Simulation summary

ZrCoNiSi2 [I-4m2], -2% uniaxial strain along [001] | HSE06 | calculated band gap 0.00 eV